Calculated properties

When TaFeCo2As2 [Pmc21, orthorhombic] is calculated with DFT-PBEsol, the total magnetic moment per atom is 0.51 μB per atom. We ran r2SCAN+rVV10 on the (100) surface of Rb2AgVSe4 [Fddd] (4.4 Å film) and found that its total magnetic moment per atom is 0.25 μB per atom. We ran DFT-PBEsol on Fe3Co2Ni3(110) surface [P4mm, tetragonal] (8.6 Å film) and found that its total magnetic moment per atom is 1.66 μB per atom. When Ti2CrCN2 [Immm] is calculated with DFT-PBEsol, the total magnetic moment per atom is 0.33 μB per atom. When the (110) surface of FeZn [P4/mmm] (5.4 Å film) is calculated with DFT-r2SCAN, the total magnetic moment per atom is 1.29 μB per atom. When an atomically thin sheet of VPt2S4Te2 [C2/m, monoclinic] (2 layers) is calculated with MS0, the total magnetic moment per atom is 0.14 μB per atom. When Ga2MnWO8(100) surface [Cmmm, orthorhombic] (9.5 Å film) is calculated with DFT-PBEsol, the total magnetic moment per atom is 0.25 μB per atom. When CrCoP(010) surface [Pnma, orthorhombic] (7.0 Å film) is calculated with DFT-r2SCAN, the total magnetic moment per atom is 1.08 μB per atom. When Pu4BiSb3 [Pm-3m, cubic] is calculated with DFT-PBEsol, the total magnetic moment per atom is 2.52 μB per atom. We ran DFT (LDA) on IrNi3(110) surface [P4/mmm, tetragonal] (7.3 Å film) and found that its total magnetic moment per atom is 0.46 μB per atom. We ran MVS on TiHg(110) surface [P4/mmm, tetragonal] (12.7 Å film) and found that its total magnetic moment per atom is 0.67 μB per atom. We ran HSEsol on a (001) surface slab of DyTiGe (about 8 Å thick, with Sc for the outermost Dy) and found that its total magnetic moment per atom is 0.33 μB per atom.